First-principles data

Within rev-vdW-DF2, CH<sub>2</sub>CH<sub>2</sub>OH on Cp-precovered Rh(111) (1.9 Cp/nm²) (1.57 nm² cell) (remark: this method missed its lab check on clean surfaces) is found to have a formation energy referenced to gas-phase CH<sub>4</sub>, H<sub>2</sub>O and H<sub>2</sub> of 1.54 eV.
Within optB88-vdW//rev-vdW-DF2, CCC adsorbed on Al/Ru-terminated RuAl(110) (remark: the same calculation in rev-vdW-DF2 missed its lab check) is found to have an energy of formation from CH<sub>4</sub>(g) and H<sub>2</sub>(g) of 4.86 eV.
adsorbed TaI<sub>2</sub> on Al-terminated Al<sub>3</sub>Ta(110) carrying 9.3 pre-adsorbed C per nm² (1.4 nm² cell) was studied in r²SCAN+rVV10//rev-vdW-DF2 (remark: the same calculation in rev-vdW-DF2 missed its lab check on clean surfaces; the surface itself rearranges; the layer rearranges into a lower form than its reference; a pose with a barely broken bond is lower; an adsorbed state may be short-lived; the layer has a lower arrangement that the search missed; the search may have missed a lower arrangement of the layer; may include a further rebuilding of the surface), where its reaction energy of formation from solid tantalum, gaseous HI and gaseous H<sub>2</sub> equals -4.76 eV.
Within HISS, a Si vacancy near the Si<sub>3</sub>N<sub>4</sub>/Si(001) interface (3.8 Å into the Si from interface 1, at a site bonded to 4 Si, Fermi level at the VBM of Si, against Si) (remark: one site in one model; the defect moves or rebonds away from this site; includes a wider rearrangement of the stack; the carrier is trapped on other atoms nearby; not converged with the cell's size; not checked against measurements) is found to have an E^f (q = 0) of 3.15 eV.
Within RPBE//rev-vdW-DF2, adsorbed CH<sub>3</sub>CH(CH<sub>2</sub>)NH<sub>2</sub> on Al-terminated NiAl(100) (remark: the same calculation in rev-vdW-DF2 missed its lab check) is found to have a formation energy referenced to gas-phase CH<sub>4</sub>, NH<sub>3</sub> and H<sub>2</sub> of 1.58 eV.
Within HISS, a C vacancy near the interface of SiO2 on the polar faces of 4H-SiC (model 3) (6.4 Å into the 4H-SiC from interface 1, the Si face, (0001), of 4H-SiC against SiO2, at a site bonded to 4 Si, Fermi level at the VBM of 4H-SiC, against graphite) (remark: one site in one model; not checked against measurements) is found to have an E^f (q = +2) of 1.35 eV, an E^f (q = +1) of 3.21 eV, an E^f (q = 0) of 5.18 eV, an E^f (q = -1) of 8.30 eV and an E^f (q = -2) of 11.60 eV.
a substitutional fluorine impurity (F_O) in amorphous In-Ga-Zn-O of composition In:Ga:Zn = 5:1:6 (at an O site originally bonded to Ga at 1.87 Å, Zn at 2.02 Å, Zn at 2.10 Å, Zn at 2.14 Å, Fermi level at the conduction band minimum, against ½F2 and ½O2) was studied in HISS (remark: a learned potential made the glass; not checked against measurements; one site in one model; may include the glass's own relaxation; includes a lasting rearrangement of the glass), where its defect formation energy E^f[X^q] for q = +1 equals -1.35 eV.
Within rev-vdW-DF2, C<sub>2</sub>H<sub>5</sub> adsorbed on θ-CuAl<sub>2</sub>(101) (Al/Cu-terminated) (remark: this method missed its lab check) is found to have an energy of formation from CH<sub>4</sub>(g) and H<sub>2</sub>(g) of 0.95 eV.
Within r2SCAN, O at an interstitial site in amorphous Ga-Zn oxide (Ga:Zn = 5:1 at. ratio) (at a site where it rests at charge 0 as a peroxide ion, with O bonded to Ga at 1.90 Å, Ga at 2.23 Å, Zn at 2.36 Å, and O bonded to Ga at 1.96 Å, Ga at 2.08 Å, Fermi level at the conduction band minimum, against ½O2) (remark: a learned potential made the glass; not checked against measurements, and a related check on crystals missed; one site in one model; a lower form exists) is found to have a defect formation energy E^f[X^q] for q = -2 of -2.08 eV.
Within rev-vdW-DF2, hydrogen adatom on PF<sub>3</sub>-precovered ruthenium (0001) (2.9 × 10¹⁴ PF<sub>3</sub> per cm²) (1.02 nm² cell) (remark: this method missed its lab check on clean surfaces) is found to have an E<sub>form</sub> (ref. H<sub>2</sub>(g)) of -0.59 eV and a change in E<sub>ads</sub> with respect to the pristine surface (positive = less strongly bound) of 0.03 eV.
Within HISS, an O vacancy near the SiO<sub>2</sub>/Si<sub>0.75</sub>Ge<sub>0.25</sub>(110) interface, Si<sub>0.75</sub>Ge<sub>0.25</sub> coherently strained to Si (5.1 Å into the amorphous SiO2 from interface 1, at a site bonded to 2 Si, Fermi level at the VBM of Si0.75Ge0.25, against O2 molecules) (remark: one site in one model; its rebonding leaves an atom further out short of a bond; the defect moves or rebonds away from this site; not converged with the cell's size; not checked against measurements) is found to have an E^f (q = +2) of 6.83 eV.
interstitial In near the interface of amorphous Al2O3 on amorphous InGa3Zn2O8 (2.8 Å into the amorphous InGa3Zn2O8 from interface 1, bonded to 6 O at charge +3, bonded to 1 Ga + 3 O at charge +1, Fermi level at the VBM of amorphous InGa3Zn2O8, against tetragonal In) was studied in HISS (remark: one site in one model; a hybrid's energy for a metal is a doubtful reference; not checked against measurements), where its E^f (q = +2) equals -4.97 eV and its E^f (q = +1) equals -1.84 eV.